Computed values

compound, space group, case, theory, remark, result
(-111)-oriented HfF₄ surface, -, "reaction Hf* + 4 F* + 2 Al(CH3)3(g) → Hf vacancy + HfF2(CH3)2(g) + 2 AlF(CH3)2(g) at a top Hf atom (originally bonded to 6 F), 1.78 nm² cell", rev-vdW-DF2//r2SCAN+rVV10, r2SCAN+rVV10 missed its lab check on which materials etch, overall reaction energy per atom removed 2.71 eV
monoclinic HfO2(001) on amorphous SiO2, -, Hf atom (bonded to 5 O at 1.90 to 2.19 Å; 2.1 Å from the defect's centre; 1.7 Å into the monoclinic HfO2 from the interface) at an O vacancy (charge 0; 3.5 Å into the monoclinic HfO2 from the interface) in a stack, PBEsol ΔSCF on HSE06 geometries, atoms' shifts narrowly missed their lab check; one small model of the interface; the frozen core made Hf's shifts 21% too large in test molecules, core-level Hf 4f binding-energy shift (relative to the same atom without the defect) -0.65 eV; initial-state part of the Hf 4f shift (relative to the same atom without the defect) -0.25 eV; final-state (screening) part of the Hf 4f shift (relative to the same atom without the defect) -0.40 eV
wurtzite GaN, P63mc, "Ca on Ga's site next to S on N's site, charge +1, spin 1/2, about Cs symmetry, nucleus: Ga with 4 N at 1.93 to 1.95 Å, 4.64 Å from the atom with the most spin, mean of 2 alike", DD-PBE0 on HSE06 geometries, -, quadrupole coupling eQVzz/h of ⁶⁹Ga -5.12 MHz; net spin on the atom (in its Voronoi cell) 0.004 electrons
wurtzite BeO, -, "B_Be-F_O, charge -2, atom: Be with 2 O at 1.65 to 1.67 Å, 1 F at 1.73 Å and 1 B at 1.90 Å, 1.7 Å from the defect", r2SCAN ΔSCF, "such values missed their lab check, which had only other elements", core-level Be 1s binding-energy shift (relative to the perfect crystal) -2.03 eV
"freestanding Hf₀.₅Zr₀.₅O₂ membrane with (001) faces and 6 cation layers, derived from the polar oIII polymorph (Pca2_1)", -, "polar axis c, Hf and Zr in alternate planes, 1×2 cell, with 2 × (OH⁻ added on the positive face and H⁺ added on the negative face), doped with 1 Zn for Hf and 1 O vacancy per 53 Å² cell, dopants in the outermost cation layer at the polarization's negative face", PBEsol on r2SCAN+rVV10 geometries, not checked against measurements; includes a lasting rearrangement of the host, solution energy (taking up wurtzite ZnO and giving off monoclinic HfO2) -0.170 eV per Zn
"H-terminated Si(100)-(2×1), one H per dimer atom", -, "etch step (*Si)2SiI2 + I(g) → (*Si)SiI3 + *Si• (I• breaking the Si-Si back bond; once the site has reacted with 1 HI), 1.18 nm² cell", HSE06-D3(BJ)//r2SCAN+rVV10 with a ωB97M-V cluster correction, not checked against measurements; without the halogen atom's spin-orbit coupling, adsorption energy before reaction (negative if bound) -0.46 eV
hexagonal CdSe, -, Pt_Cd, DD-RSH-CAM, -, highest stable charge 1 e; lowest stable charge -1 e
β-Si3N4(0001) with 6.0 NH2 and 6.0 NH per nm², -, "reaction N-SiH2(NHtBu)* + N → N-SiH(NHtBu)* + NH (hydrogen abstraction by a radical; following N-H* + SiH2(NHtBu)2 → N-SiH2(NHtBu)* + tBuNH2; the grafted Si is bonded to one NH of the surface), 1.50 nm² cell", rev-vdW-DF2//r2SCAN+rVV10, not checked against measurements; no other adsorption site was searched, adsorption energy before reaction (negative if bound) -0.21 eV